Calculated properties

formula	space group	case	method	remark	result
MgCd4S3Se2	R3m	-	HISS	-	calculated smallest direct gap 2.136 eV
α-MoO3	-	Ag on the Mo site (Ag_{Mo}), Ag doping level: 12.5%	DD-r2SCANH	-	calculated gap between filled and empty levels 1.588 eV; net spin moment of the cell 3 μB; largest spin moment on one atom 1.021 μB
KSnFBr2	P21/m	neutral F self-interstitial (F_{i}), 30 atoms per supercell	rVV10	-	net spin moment of the cell 1 μB; largest spin moment on one atom 0.137 μB
CaV2O5	P21/m	-	N12	doubtful	calculated widest gap near the Fermi level 2.143 eV